Ga₂In₄As₃Sb₃ (space group Amm2) (strained +2.25% in shear between [100] and [010]) was studied in PBEsol, where its mean nearest-neighbour (NN) spacing equals 2.740 Å, its minimum distance from Ga to its nearest neighbors equals 2.602 Å and its largest Ga–ligand distance in the first coordination shell equals 2.925 Å. Within r²SCAN, IrAs (space group P63/mmc) (on the lattice of CoAs) is found to have a mean nearest-neighbour (NN) spacing of 2.388 Å and a mean distance between the iridium site and the 8 closest atoms of 2.414 Å. Within PBE, Sr₃Au₂ intermetallic (space group R-3) (strained +3.38% in shear between [0001] and [11-20]) is found to have a mean nearest-neighbour (NN) spacing of 3.214 Å, a minimum distance from Au to its nearest neighbors of 3.143 Å and a largest Au–ligand distance in the first coordination shell of 3.694 Å. Within PBEsol, CoNi₂Al₃ intermetallic (space group P4/mmm) (strained +6.75% in shear between [100] and [001]) is found to have a mean nearest-neighbour (NN) spacing of 2.415 Å, a minimum distance from Ni to its nearest neighbors of 2.419 Å and a largest Ni–ligand distance in the first coordination shell of 2.544 Å. InGa3As2Sb2 (space group Pm) (+1.12% shear strain between [001] and [010]) was studied in PBE, where its mean nearest-neighbour (NN) spacing equals 2.590 Å, its minimum distance from Ga to its nearest neighbors equals 2.532 Å and its largest Ga–ligand distance in the first coordination shell equals 2.714 Å. RuCo₂Si₆ (ruthenium cobalt silicide) (space group P-3m1) (+3% strain along [0001], no Poisson relaxation) was studied in PBEsol, where its mean nearest-neighbour (NN) spacing equals 2.315 Å, its minimum distance from Ru to its nearest neighbors equals 2.449 Å and its largest Ru–ligand distance in the first coordination shell equals 2.570 Å. Ni₂Cu₃ intermetallic (space group C2/m) ((001) plane strained biaxially by +2.4%, remaining dimensions unchanged) was studied in PBE, where its mean nearest-neighbour (NN) spacing equals 2.524 Å, its minimum distance from Cu to its nearest neighbors equals 2.522 Å and its largest Cu–ligand distance in the first coordination shell equals 2.592 Å. Within r²SCAN, PbHgS₂ (lead mercury sulfide) (space group P3m1) (at the lattice parameters of PbCdS₂) is found to have a mean nearest-neighbour (NN) spacing of 2.621 Å and a mean distance between the mercury site and the 4 closest atoms of 2.564 Å. Cs₂GeI₆ (space group Fm-3m) (-3.6% strain along [110], no Poisson relaxation) was studied in PBEsol, where its mean nearest-neighbour (NN) spacing equals 3.006 Å, its minimum distance from Ge to its nearest neighbors equals 2.761 Å and its largest Ge–ligand distance in the first coordination shell equals 2.768 Å. Within PBEsol, MgLaTl intermetallic (space group P-62m) (+1.6% strain along [11-20], no Poisson relaxation) is found to have a mean nearest-neighbour (NN) spacing of 3.114 Å, a minimum distance from Mg to its nearest neighbors of 2.999 Å and a largest Mg–ligand distance in the first coordination shell of 3.765 Å. GaAl₂N₃ (gallium aluminum nitride) (space group P3m1) (strained +3% in shear between [11-20] and [1-100]) was studied in PBEsol, where its mean nearest-neighbour (NN) spacing equals 1.897 Å, its minimum distance from N to its nearest neighbors equals 1.887 Å and its largest N–ligand distance in the first coordination shell equals 1.955 Å. TaCo₂Ag intermetallic (space group Fm-3m) (at the lattice parameters of TaRu₂Ag) was studied in PBE, where its mean nearest-neighbour (NN) spacing equals 2.730 Å and its mean distance between the cobalt site and the 8 closest atoms equals 2.730 Å. Within PBE, NaPt2 (space group Fd-3m) (on the lattice of NaAg2) is found to have a mean nearest-neighbour (NN) spacing of 2.998 Å and a mean distance between the platinum site and the 6 closest atoms of 2.835 Å. A sheet of In2Te3 (+2% biaxial strain in its plane) was studied in PBEsol, where its mean nearest-neighbour (NN) spacing equals 2.923 Å, its thickness d from the bottommost to the topmost atom equals 6.878 Å, its minimum distance from Te to its nearest neighbors equals 2.869 Å and its largest Te–ligand distance in the first coordination shell equals 3.140 Å. Within PBEsol, ordered Ge₀.₂₅Si₀.₇₅O₂ (space group C2/m) ((001) plane strained biaxially by -2.4%, remaining dimensions unchanged) is found to have a mean nearest-neighbour (NN) spacing of 1.750 Å, a minimum distance from O to its nearest neighbors of 1.735 Å and a largest O–ligand distance in the first coordination shell of 1.872 Å. Within PBEsol, CdV₂Se₄ (cadmium vanadium selenide) (space group Fd-3m) (at the lattice parameters of CdCr₂Se₄) is found to have a mean nearest-neighbour (NN) spacing of 2.538 Å and a mean distance between the vanadium site and the 6 closest atoms of 2.534 Å. Within rev-vdW-DF2, GeSb2Te4 (space group R3m) (+3% uniaxial strain along [1-100], other dimensions held) is found to have a mean nearest-neighbour (NN) spacing of 3.001 Å, a minimum distance from Te to its nearest neighbors of 2.861 Å and a largest Te–ligand distance in the first coordination shell of 3.344 Å. Cu₂V₂O₇ (copper pyrovanadate) (space group C2/m) (strained +1.12% in shear between [100] and [010]) was studied in PBE, where its mean nearest-neighbour (NN) spacing equals 1.749 Å, its minimum distance from V to its nearest neighbors equals 1.685 Å and its largest V–ligand distance in the first coordination shell equals 1.786 Å. MnS (manganese sulfide) (space group Cmc2₁) (+1.5% strain along [100], no Poisson relaxation) was studied in PBEsol, where its mean nearest-neighbour (NN) spacing equals 2.328 Å, its minimum distance from S to its nearest neighbors equals 2.328 Å and its largest S–ligand distance in the first coordination shell equals 2.345 Å. SnZrNb₂O₈ (tin zirconium niobium oxide) (space group Pmm2) (at the lattice parameters of SnZrTi₂O₈) was studied in PBEsol, where its mean nearest-neighbour (NN) spacing equals 2.029 Å and its mean distance between the niobium site and the 4 closest atoms equals 2.013 Å. Within PBE, InGaPAs (space group Cm) (-2.25% biaxial strain in the (001) plane, other dimensions held) is found to have a mean nearest-neighbour (NN) spacing of 2.434 Å, a minimum distance from As to its nearest neighbors of 2.431 Å and a largest As–ligand distance in the first coordination shell of 2.610 Å. Within LDA, Y2Sc3N5 (space group R-3m) (+1% biaxial strain in the (0001) plane, other dimensions held) is found to have a mean nearest-neighbour (NN) spacing of 2.295 Å, a minimum distance from Y to its nearest neighbors of 2.369 Å and a largest Y–ligand distance in the first coordination shell of 2.370 Å. TaMoSSe3 (space group P3m1) (+2% biaxial strain in the (0001) plane, other dimensions held) was studied in PBE+D3(BJ), where its mean nearest-neighbour (NN) spacing equals 2.533 Å, its minimum distance from Ta to its nearest neighbors equals 2.473 Å and its largest Ta–ligand distance in the first coordination shell equals 2.603 Å. TiVSi4 (space group Amm2) (+2.4% biaxial strain in the (010) plane, other dimensions held) was studied in PBEsol, where its mean nearest-neighbour (NN) spacing equals 2.501 Å, its minimum distance from Si to its nearest neighbors equals 2.415 Å and its largest Si–ligand distance in the first coordination shell equals 3.200 Å.